* h-YFeO$_{3}$ in P6$_{3}$cm, #185: r²SCAN+U shear modulus 76 GPa, Young's modulus 198 GPa
* Bi4MnS7 in P-3m1: r²SCAN+rVV10 shear modulus 21 GPa, Young's modulus 54 GPa
* orthorhombic LaYO$_{3}$ in Pnma, #62: DFT (r2SCAN) shear modulus 65 GPa, Young's modulus 170 GPa
* LiScRhSb in F-43m, #216: DFT-PBEsol shear modulus 62 GPa, Young's modulus 159 GPa
* Cu$_{4}$Ge$_{11}$Te$_{13}$ in Cm, #8: DFT (r2SCAN) shear modulus 21 GPa, Young's modulus 53 GPa
* ScTi$_{2}$N$_{3}$ in P-3m1, #164: DFT (r2SCAN) shear modulus 196 GPa, Young's modulus 472 GPa
* alpha-NaAlO2 in R-3m: DFT (r2SCAN) shear modulus 107 GPa, Young's modulus 260 GPa
* ScTaN2 in P63/mmc: DFT (r2SCAN) shear modulus 211 GPa, Young's modulus 511 GPa
* Cu4Re6Te3S8 in R-3c: DFT (r2SCAN) shear modulus 22 GPa, Young's modulus 57 GPa
* ordered Mg$_{0.8}$Zn$_{0.2}$Se in R3m, #160: r²SCAN+rVV10 shear modulus 19 GPa, Young's modulus 50 GPa
* Fe$_{4}$NiRh in P3m1, #156: DFT (r2SCAN) shear modulus 80 GPa, Young's modulus 209 GPa
* TiCl$_{2}$ in Cmcm, #63: r²SCAN+U+rVV10 shear modulus 16 GPa, Young's modulus 39 GPa
* Li$_{7}$V$_{2}$O$_{6}$F$_{3}$ in Cmcm, #63: r²SCAN+U shear modulus 42 GPa, Young's modulus 108 GPa
* FeGa2Al in P-421m: DFT (r2SCAN) shear modulus 78 GPa, Young's modulus 193 GPa
* Ag$_{10}$In$_{6}$P$_{7}$ in P-4m2, #115: DFT (r2SCAN) shear modulus 25 GPa, Young's modulus 67 GPa
* Mg$_{3}$GaAlTe$_{4}$ in I-4m2, #119: r²SCAN+rVV10 shear modulus 16 GPa, Young's modulus 42 GPa